Cu2ZnGeS4 (space group Ama2) / r²SCAN / energy of formation: -0.5 eV per atom
Pt3SSe2Te3 (space group P3m1) / LAK (remark: doubtful: it includes the strain energy of another functional's geometry) / energy of formation: -0.4 eV per atom
SrMg6Al2 (space group #123) / HSE06 (remark: doubtful: it includes the strain energy of another functional's geometry) / energy of formation: -0.1 eV per atom
La2NiAl4Ge2 (space group #139) / HSE06 (remark: doubtful: it includes the strain energy of another functional's geometry) / energy of formation: -0.7 eV per atom
IrPtNi3Al5 (space group #99) / BLYP (remark: doubtful: it includes the strain energy of another functional's geometry) / energy of formation: -0.8 eV per atom
Mn2NiAl3 (space group #123) / PBEsol / energy of formation: -0.4 eV per atom
SrMg2InGe (space group #107) / HSE06 (remark: doubtful: it includes the strain energy of another functional's geometry) / energy of formation: -0.4 eV per atom
TiNi2Zn3 (space group #123) / HSE06 (remark: doubtful: it includes the strain energy of another functional's geometry) / energy of formation: -0.2 eV per atom
Ag2SiSeTe2 (space group #36) / PBEsol / energy of formation: -0.1 eV per atom
AuInSnTe4 (space group #82) / r²SCAN+rVV10 (remark: doubtful: it includes the strain energy of another functional's geometry) / energy of formation: -0.2 eV per atom
Ba2PdHg3Ga4 (space group #115) / HSE06 / energy of formation: -0.5 eV per atom
LaHfNbO6 (space group #149) / MACE-MPA-0 (machine-learned potential) / energy of formation: -3.4 eV per atom
Hf2S3Te (space group #156) / LDA / energy of formation: -1.5 eV per atom
Al3B4P5As2 (space group #44) / r²SCAN / energy of formation: -0.3 eV per atom
FeRhPtNi (space group #47) / SevenNet-0 (machine-learned potential) / energy of formation: -0.1 eV per atom
Mg4CdHgSe6 (space group #1) / BLYP+D3 (remark: doubtful: it includes the strain energy of another functional's geometry) / energy of formation: -1.2 eV per atom
BaAu2 (space group #191) / WC (remark: doubtful: it includes the strain energy of another functional's geometry) / energy of formation: -0.7 eV per atom
In4Sn4SbP3 (space group #215) / BEEF-vdW / energy of formation: 0.3 eV per atom
Cs3CrO8 (space group #121) / TM (remark: doubtful: it includes the strain energy of another functional's geometry) / energy of formation: -1.3 eV per atom
Ta3NbRu2 (space group #2) / r²SCAN / energy of formation: -0.3 eV per atom
Cd8SSe7 (space group #156) / PBEsol / energy of formation: -0.6 eV per atom
TiCoGe (space group P63/mmc) / PBEsol / energy of formation: -0.6 eV per atom
Mo4Au3O12 (space group #204) / r²SCAN / energy of formation: -1.4 eV per atom
RuPd2NiSi4 (space group Pm) / SevenNet-l3i5 (machine-learned potential) / energy of formation: -0.5 eV per atom